First-principles data

formula	space group	system	functional	result
rhombohedral MgZn4SSe4	R3m	-	DFT-HSE06	calculated minimum direct energy gap 2.604 eV
orthorhombic Sn2BAs	Cmcm	-	DFT-PBEsol	enthalpy of formation 0.27 eV per atom
HfPtS4	P1	at 6 GPa	DFT (LDA)	effective mass of electrons 0.58 m_e
orthorhombic ZrNb3FeN5	Imm2	-	DFT-r2SCAN	calculated energy band gap 0.00 eV
half-Heusler HfPtPb	-	-	DFT (LDA)	effective mass of electrons 0.71 m_e
trigonal Hf3CuCo2	P-3m1	-	DFT-PBEsol	total magnetic moment per atom 0.08 Bohr magnetons per atom
orthorhombic CsMg2Hg2As3	Pmmm	-	DFT-r2SCAN	effective mass of electrons 0.07 m_e
hexagonal CeLi2Zn3	P6/mmm	-	MS1	total magnetic moment per atom 0.20 Bohr magnetons per atom
TiV2Fe	Immm	-	r²SCAN+rVV10	cell volume per atom 12.9 Å³/atom
LiTiIrSn	F-43m	on the lattice of LiHfIrSn	PBEsol+DMFT	largest long-lived d-shell local moment in the paramagnetic state 0.000 μB; highest instantaneous on-site magnetic moment of the d electrons 1.609 μB
Hf4RuAg3	P4/mmm	-	DFT-r2SCAN	DOS within ~0.2 eV of EF 0.843 states/eV per atom
orthorhombic Ba2Au3P3	Immm	-	DFT-r2SCAN	DOS within ~0.4 eV of EF 0.331 states/eV per atom
HfZr2Pt4Bi4	Aem2	-	DFT-r2SCAN	calculated density 12.15 g/cm3; mean nearest-neighbour (NN) spacing 2.749 Å; lattice parameter along the a axis 9.233 Å; lattice constant b 9.232 Å; lattice parameter c 12.68 Å
Ta2HfS2Se4	P3m1	-	r²SCAN+rVV10	enthalpy of formation -1.15 eV per atom
tetragonal Li2AlBSe4	I-4	-	PET-OMAD-S+D3(BJ) (machine-learned potential)	bulk modulus 50 GPa
orthorhombic Pb5STe2Se2	Imm2	[010] axis strained uniaxially by +0.5%	DFT-HSE06	cell volume per atom 31.0 Å³/atom